Simulation summary

Formula & Symmetry & Case & Theory & Remark & Result \\
\hline
titanium carbide & #225 & with the lattice vectors of VC & optB86b-vdW & without LO-TO splitting & top zone-centre optical mode 652 1/cm \\
TiTaNb₂N₄ & #156 & - & GGA-PBEsol & - & ΔHf -1.45 eV per atom \\